Calculated properties

1. TaTi8 (space group I4/mmm), (110) face, 6.1 Å film: HSE06 calculated band gap 0.00 eV